Simulation summary

3C-SiC (space group F-43m, No. 216), interstitial Co; DD-RSH-CAM (remark: a lower state may be missing; a charge may not be stable; this method missed its lab check); highest stable charge: 2 e
ordered Ge0.25Si0.75 (space group P-4m2, No. 115), interstitial P, ordered alloy; DD-RSH-CAM (remark: a lower state may be missing; this method missed its lab check); highest stable charge: 1 e; lowest stable charge: -1 e
h-BN (space group P6_3/mmc, No. 194), interstitial Mg; DD-RSH-CAM (remark: a lower state may be missing; the carriers may be the host's own; a further charge may be stable; this method missed its lab check); highest stable charge: 2 e; lowest stable charge: 0.00 e
hexagonal La2O3 (space group P-3m1), Ru on La's site; HSE (remark: a further charge may be stable; the carriers may be the host's own; a charge may not be stable); highest stable charge: 5 e
alpha-Ga2O3, interstitial Ti; DD-RSH-CAM (remark: a lower state may be missing; the guest may have taken a host atom's site; a further charge may be stable; this method missed its lab check); highest stable charge: 4 e
MgAl2O4 spinel (space group Fd-3m, No. 227), substitutional Cr impurity at the Al site; r²SCAN with HSE06 band edges (remark: a further charge may be stable; the carriers may be the host's own; a charge may not be stable; this method missed its lab check); highest stable charge: 2 e
ferroelectric orthorhombic ZrO2, interstitial Co; HSE (remark: a lower state may be missing; a charge may not be stable; a further charge may be stable; the carriers may be the host's own; this method missed its lab check); highest stable charge: 4 e
C-type Y2O3, substitutional Nb impurity at the Y site, 8a site, CN = 6 (O), d_avg = 2.28 Å; r²SCAN with HSE06 band edges (remark: a further charge may be stable); highest stable charge: 2 e; lowest stable charge: -1 e
sellaite (MgF2), substitutional Si impurity at the F site; DD-RSH-CAM (remark: a further charge may be stable); highest stable charge: 3 e; lowest stable charge: -3 e
zincite (ZnO), substitutional Ti impurity at the Zn site; HSE (remark: a further charge may be stable; this method missed its lab check); highest stable charge: 2 e; lowest stable charge: 0.00 e
zinc-blende InP, interstitial Ni; HSE (remark: a lower state may be missing; this method missed its lab check); highest stable charge: 1 e; lowest stable charge: 0.00 e
ordered In0.125Al0.875N (space group Cm, No. 8), substitutional La impurity at the Al site, chemically ordered alloy, 2a site, 4 N neighbors, mean bond length 1.91 Å; r²SCAN with HSE06 band edges; highest stable charge: 1 e; lowest stable charge: 0.00 e
In3AlAs4 (space group P-43m), Si on As's site, an ordered alloy; r²SCAN+rVV10 with HSE06 band edges (remark: this method missed its lab check); highest stable charge: 0.00 e; lowest stable charge: -1 e
2H-WSe2, substitutional Cd impurity at the W site; DD-RSH-CAM (remark: a charge may not be stable); highest stable charge: 1 e
α-GeSe (space group Pnma, No. 62), interstitial F; r²SCAN+rVV10 with HSE06 band edges (remark: a lower state may be missing; a charge may not be stable; a further charge may be stable); highest stable charge: 1 e; lowest stable charge: -1 e
Pb2ZrTiO6 (space group R3m, No. 160), interstitial As; DD-RSH-CAM (remark: a lower state may be missing; a further charge may be stable; this method missed its lab check); highest stable charge: 5 e